Simulation summary

formula; case; method; remark; mean bond length of O bound to 3 cations (at the polarization's negative face) [Å]; mean Bader charge of O bound to 3 cations (at the polarization's negative face) [e]
a free-standing (0001) film of 6 cation layers cut from wurtzite (P63mc) ZnO; bare; r²SCAN+rVV10; "not checked against measurements; the relaxation didn't fully converge; it may have no barrier to the lower form; only metastable"; 1.88; -1.19